Computed values

Calculations on the Cr2TeO6 (211) surface in P42/mnm with r2SCAN+U yield a γ_surf of 1.54 J m⁻².

With DFT-r2SCAN, we obtain for the Cu2HgSiTe3Se (010) surface in Cm a γ_surf of 0.44 J m⁻².

Calculations on a (10-14)-oriented surface of Mg2Zn7 intermetallic in R-3m with DFT-r2SCAN (remark: perhaps lowered by a distortion) yield a γ_surf of 0.91 J m⁻².

With DFT-r2SCAN, we obtain for the lanthanum heptatantalate (10-11) surface in P-6c2 a γ_surf of 1.28 J m⁻².

With DFT-r2SCAN, we obtain for a (021)-oriented surface of CoAl4 intermetallic in Cmmm (no spin) a γ_surf of 1.45 J m⁻².

Calculations on a (10-10)-oriented surface of LaPdCd intermetallic in P-62m with DFT-r2SCAN yield a γ_surf of 1.03 J m⁻².

Calculations on the CaB2C4 (100) surface in Amm2 with r2SCAN+rVV10 yield a γ_surf of 1.41 J m⁻².

Calculations on a (01-12)-oriented surface of Ba2Mg2Al15 intermetallic in R-3m with r2SCAN+rVV10 yield a γ_surf of 0.87 J m⁻².

Calculations on the (110) surface of Tb2Sn2O7 in Fd-3m with DFT-r2SCAN yield a γ_surf of 2.17 J m⁻².

With r2SCAN+U+rVV10, we obtain for a (011)-oriented surface of zirconium tin oxide Zr5Sn5O14 in P1 (remark: may be polar) a γ_surf of 0.99 J m⁻².

Calculations on the Dy3Sb2Se (010) surface in Immm with r2SCAN+rVV10 yield a γ_surf of 0.75 J m⁻².

Calculations on a (110)-oriented surface of magnesium zinc oxide MgZnO2 in Pmc21 with DFT-r2SCAN yield a γ_surf of 1.30 J m⁻².

With DFT-r2SCAN, we obtain for a (131)-oriented surface of niobium aluminum nitride Nb3AlN in Cmcm a γ_surf of 2.20 J m⁻².

With DFT-r2SCAN, we obtain for a (11-20)-oriented surface of Hf3Pd3Al2 intermetallic in P63/mcm a γ_surf of 1.98 J m⁻².

With DFT-PBEsol, we obtain for a (231)-oriented surface of IrZn4 intermetallic in I4/m a γ_surf of 1.32 J m⁻².

With r2SCAN+rVV10, we obtain for a (001)-oriented surface of lithium rhodium germanide LiRhGe4 in I4/mcm a γ_surf of 0.92 J m⁻².